DFT results

[PBEsol (partly with r²SCAN force constants) + T-matrix] 4H-carborundum, point defect W_C, 4H, W on the C(h) site, relaxed off-center into an interstitial–vacancy-like configuration, q = +3, 1 unpaired electron (remark: not checked against measurements; the defect's scattering is probably a little low; a charged defect's resonance can depend on the cell's size; leaves out scattering by the defect's spin or reorientation; from a small supercell, whose images affect the defect strongly): first (lowest) phonon-scattering resonance frequency, from phase shifts, whether sharp or broad = 2.5 THz
[HSE06 (partly with r²SCAN force constants) + T-matrix] MgO (Fm-3m), B on O's site, charge +3, B relaxed off the site, like an interstitial beside a vacancy (remark: not checked against measurements; the defect's scattering is probably a little low; a charged defect's resonance can depend on the cell's size): first (lowest) phonon-scattering resonance frequency, from phase shifts, whether sharp or broad = 4.7 THz
[HSE06 (partly with r²SCAN force constants) + T-matrix] cubic boron monoarsenide (F-43m), point defect P_i, net charge -1 e (remark: not checked against measurements; from a small supercell, whose images affect the defect strongly): first (lowest) phonon-scattering resonance frequency, from phase shifts, whether sharp or broad = 3.9 THz
[PBEsol (partly with r²SCAN force constants) + T-matrix] monoclinic ZrO2 (P21/c), H on O's site, threefold O site, charge -1 (remark: not checked against measurements; the defect's scattering is probably a little low; a charged defect's resonance can depend on the cell's size; the change in the bonds probably reaches beyond the atoms calculated; the host's anharmonic force constants fit less well than usual; rough, as an atom is too loosely held to be harmonic; sensitive to a small gap between the defect's levels): first (lowest) phonon-scattering resonance frequency, from phase shifts, whether sharp or broad = 3.7 THz
[PBEsol (partly with r²SCAN force constants) + T-matrix] carbon (C) (Fd-3m), point defect Sr_C, defect charge +1, spin magnetic moment 3 μ_B (remark: not checked against measurements; leaves out scattering by the defect's spin or reorientation; from a small supercell, whose images affect the defect strongly): first (lowest) phonon-scattering resonance frequency, from phase shifts, whether sharp or broad = 3.7 THz
[PBEsol (partly with r²SCAN force constants) + T-matrix] zinc-blende aluminium phosphide, point defect Sb_Al, charge state q = 0 (remark: not checked against measurements; from a small supercell, whose images affect the defect strongly; the force constants are rough): first (lowest) phonon-scattering resonance frequency, from phase shifts, whether sharp or broad = 1.4 THz
[r²SCAN + T-matrix] bixbyite indium sesquioxide (Ia-3), point defect N_O, charge state +3, 2 unpaired electrons, off-center N (remark: not checked against measurements; the defect's scattering is probably a little low; a charged defect's resonance can depend on the cell's size; leaves out scattering by the defect's spin or reorientation; rough, as an atom is too loosely held to be harmonic): first (lowest) phonon-scattering resonance frequency, from phase shifts, whether sharp or broad = 1.6 THz
[PBEsol (partly with r²SCAN force constants) + T-matrix] diamond cubic Si (Fd-3m), Bi on Si's site, charge +1 (remark: not checked against measurements; from a small supercell, whose images affect the defect strongly): first (lowest) phonon-scattering resonance frequency, from phase shifts, whether sharp or broad = 1.8 THz
[r²SCAN + T-matrix] diamond-cubic Ge (Fd-3m), interstitial As, charge -1 (remark: not checked against measurements; rough, as an atom is too loosely held to be harmonic): first (lowest) phonon-scattering resonance frequency, from phase shifts, whether sharp or broad = 1.2 THz
[PBEsol (partly with r²SCAN force constants) + T-matrix] ZB indium(III) arsenide, point defect Zn_i, net charge +2 e (remark: not checked against measurements; the defect's scattering is probably a little low; a charged defect's resonance can depend on the cell's size; the host's gap nearly or wholly closes in this functional): first (lowest) phonon-scattering resonance frequency, from phase shifts, whether sharp or broad = 2.2 THz
[r²SCAN + T-matrix] IGZO (ZnInGaO4) (R3m), point defect B_Ga, ordered structure, charge state +2, off-center B (remark: not checked against measurements; the defect's scattering is probably a little low; a charged defect's resonance can depend on the cell's size; the real, disordered material conducts heat much less well): first (lowest) phonon-scattering resonance frequency, from phase shifts, whether sharp or broad = 2.5 THz
[PBEsol (partly with r²SCAN force constants) + T-matrix] zinc-blende aluminium antimonide, point defect Zr_Al, net charge +1 e (remark: not checked against measurements; the defect's scattering is probably a little low; a charged defect's resonance can depend on the cell's size): first (lowest) phonon-scattering resonance frequency, from phase shifts, whether sharp or broad = 1.3 THz
[PBEsol (partly with r²SCAN force constants) + T-matrix] zinc-blende InP (F-43m), interstitial C, neutral, 2 unpaired electrons (remark: not checked against measurements; leaves out scattering by the defect's spin or reorientation): first (lowest) phonon-scattering resonance frequency, from phase shifts, whether sharp or broad = 1.4 THz
[r²SCAN + T-matrix] wurtzite beryllia (P63mc), point defect La_Be, net charge +1 e (remark: not checked against measurements; the defect's scattering is probably a little low; a charged defect's resonance can depend on the cell's size): first (lowest) phonon-scattering resonance frequency, from phase shifts, whether sharp or broad = 2.7 THz
[PBEsol (partly with r²SCAN force constants) + T-matrix] BN (F-43m), interstitial O, charge +1, 1 unpaired electron (remark: not checked against measurements; the defect's scattering is probably a little low; a charged defect's resonance can depend on the cell's size; leaves out scattering by the defect's spin or reorientation; from a small supercell, whose images affect the defect strongly): first (lowest) phonon-scattering resonance frequency, from phase shifts, whether sharp or broad = 9.5 THz
[r²SCAN + T-matrix] monoclinic hafnium dioxide (P21/c), point defect C_O, threefold-coordinated O site, -2 charge state (remark: not checked against measurements; the defect's scattering is probably a little low; a charged defect's resonance can depend on the cell's size; the host's anharmonic force constants fit less well than usual): first (lowest) phonon-scattering resonance frequency, from phase shifts, whether sharp or broad = 8.1 THz
[r²SCAN + T-matrix] β-Ga2O3 (C2/m), interstitial Fe, charge +3, 5 unpaired electrons (remark: not checked against measurements; the defect's scattering is probably a little low; a charged defect's resonance can depend on the cell's size; leaves out scattering by the defect's spin or reorientation): first (lowest) phonon-scattering resonance frequency, from phase shifts, whether sharp or broad = 2.2 THz
[PBEsol (partly with r²SCAN force constants) + T-matrix] α-aluminium oxide, point defect P_O, net charge +5, off-centre P in the optimised geometry, akin to an interstitial with an adjacent vacancy (remark: not checked against measurements; the defect's scattering is probably a little low; a charged defect's resonance can depend on the cell's size): first (lowest) phonon-scattering resonance frequency, from phase shifts, whether sharp or broad = 3.3 THz
[PBEsol (partly with r²SCAN force constants) + T-matrix] tetragonal rutile stannic oxide, point defect Ga_Sn, net charge +1 e (remark: not checked against measurements; the defect's scattering is probably a little low; a charged defect's resonance can depend on the cell's size): first (lowest) phonon-scattering resonance frequency, from phase shifts, whether sharp or broad = 4.0 THz
[r²SCAN + T-matrix] wurtzite ZnO (P63mc), Sc on Zn's site, charge +1 (remark: not checked against measurements; the defect's scattering is probably a little low; a charged defect's resonance can depend on the cell's size): first (lowest) phonon-scattering resonance frequency, from phase shifts, whether sharp or broad = 2.7 THz
[HSE06 (partly with r²SCAN force constants) + T-matrix] zinc-blende ZnSe, point defect B_Se, defect charge -1, spin magnetic moment 2 μ_B (remark: not checked against measurements; the defect's scattering is probably a little low; a charged defect's resonance can depend on the cell's size; leaves out scattering by the defect's spin or reorientation; from a small supercell, whose images affect the defect strongly): first (lowest) phonon-scattering resonance frequency, from phase shifts, whether sharp or broad = 2.9 THz
[r²SCAN + T-matrix] wurtzite aluminium nitride (P63mc), vacancy on Al's site, net charge -3 e (remark: not checked against measurements; the defect's scattering is probably a little low; a charged defect's resonance can depend on the cell's size; a lower structure may have been missed; this charge state may not be the stable one): first (lowest) phonon-scattering resonance frequency, from phase shifts, whether sharp or broad = 4.0 THz
[r²SCAN + T-matrix] zinc-blende GeSi (F-43m), point defect Co_Ge, ordered host, defect in charge state 0, spin 2S = 1 (remark: not checked against measurements; leaves out scattering by the defect's spin or reorientation; rough, as its electronic state depends on the k-points; the real, disordered material conducts heat much less well): first (lowest) phonon-scattering resonance frequency, from phase shifts, whether sharp or broad = 1.8 THz